Simulation summary

Compound; System; Method; Remark; Result
surface dissociation step TiF₂* + * → TiF* + F* on Si/Ti-terminated Ti₅Si₃(0001); -; optB88-vdW//rev-vdW-DF2; "this method puts whole depositions too far uphill; the program warned about an electronic state"; reaction energy with each species adsorbed separately -0.29 eV
the gas-phase ion-pair formation e⁻ + Cu(CNMe) → Cu⁺ + CNMe⁻ (as loosely held pieces) + e⁻; CNMe: methyl isocyanide; r²SCAN-D4//ωB97X-D3(BJ); not checked against measurements; thermodynamic threshold energy at 0 K 9.51 eV